| Formula | Symmetry | System | Theory | Result |
|---|---|---|---|---|
| HfPt3Si4 | Pm, #6 | uniaxially strained by +2.4% along [100] | LDA (VWN) | DOS near EF (about ±0.2 eV) 0.493 states/eV per atom |
| BaSi2 | P6/mmm, #191 | pressurized to 1.5 GPa | PW91+SOC | DOS near EF (about ±0.2 eV) 0.567 states/eV per atom |
| VZrSe4 | - | nanosheet, biaxial in-plane strain ε = +3.6% | revPBE | DOS near EF (about ±0.2 eV) 0.684 states/eV per atom; spin polarisation in the vicinity of the Fermi level 87.04 %; maximum spin magnetic moment on a single atom 1.551 μ_B; energy relative to the unstrained structure 22.14 meV atom⁻¹; average in-plane stress σ2D (+ tensile, − compressive) 2.223 N/m |
| ordered Sn0.375Ge0.625 | Cm, #8 | +2.25% [010]/[100] shear strain | DFT-PBE | DOS near EF (about ±0.2 eV) 0.176 states/eV per atom; energy relative to the unstrained structure 0.984 meV atom⁻¹; stress in shear 0.497 GPa |
| Li3Ag | Fm-3m, #225 | - | PBE+SOC | DOS near EF (about ±0.2 eV) 0.368 states/eV per atom; ⟨vF⟩ 7.497 10⁵ m/s |
| Hf2TiN3 | Immm, #71 | biaxial ε∥ = +1.6%, (001) plane | DFT-PBE | DOS near EF (about ±0.2 eV) 0.399 states/eV per atom; energy relative to the unstrained structure 8.941 meV atom⁻¹; average in-plane stress (tensile positive) 8.018 GPa |
| 1T-PdTe2 | - | biaxial ε∥ = +2.4%, (0001) plane | DFT-PBEsol | DOS near EF (about ±0.2 eV) 0.487 states/eV per atom; ⟨vF⟩ 6.419 10⁵ m/s; energy relative to the unstrained structure 10.18 meV atom⁻¹; average in-plane stress (tensile positive) 2.817 GPa |
| Hf3Ti2N5 | R-3m | -0.75% biaxial strain in the (0001) plane | DFT-PBE | DOS near EF (about ±0.2 eV) 0.324 states/eV per atom |
| Ti2TaVSi4 | Pmm2, #25 | - | DFT (LDA) | DOS near EF (about ±0.2 eV) 0.538 states/eV per atom |
| NbSSe | - | nanosheet, biaxial in-plane strain ε = +1.5% | WC+SOC | DOS near EF (about ±0.2 eV) 0.956 states/eV per atom |
| WN | P63mc | - | r2SCAN+rVV10 | DOS near EF (about ±0.2 eV) 0.648 states/eV per atom |
| Mo3Cr3Si2 | R32, #155 | uniaxially strained by -1.5% along [0001] | DFT-r2SCAN | DOS near EF (about ±0.2 eV) 0.586 states/eV per atom; energy relative to the unstrained structure 3.298 meV atom⁻¹; σ (uniaxial, tension positive) -5.372 GPa |